{"compound": "CH3N(CH2)CH3 adsorbed on Co(0001)", "method": "rev-vdW-DF2", "nearest-neighbour C_ads–Co_surf distance [Å]": 2.14, "nearest-neighbour N_ads–Co_surf distance [Å]": 2.03, "C–N bond length in the adsorbate [Å]": 1.47}
{"compound": "CH3NHCHCH2 adsorbed on the Co/Si termination of CoSi(100)", "method": "rev-vdW-DF2", "nearest-neighbour C_ads–Co_surf distance [Å]": 2.03, "nearest-neighbour N_ads–Si_surf distance [Å]": 1.99, "C–C bond length in the adsorbate [Å]": 1.41, "C–N bond length in the adsorbate [Å]": 1.48}
{"compound": "CH2CH2CHCHCH ring adsorbed on Al/Co-terminated CoAl(110)", "method": "rev-vdW-DF2", "nearest-neighbour C_ads–Co_surf distance [Å]": 2.02, "nearest-neighbour C_ads–Al_surf distance [Å]": 2.38, "d_max(C-C) within the adsorbate [Å]": 1.56}
{"compound": "C adatom on the Si-terminated (111) surface of CoSi2", "method": "rev-vdW-DF2", "remark": "the surface itself rearranges", "nearest-neighbour C_ads–Co_surf distance [Å]": 1.80, "nearest-neighbour C_ads–Si_surf distance [Å]": 1.82}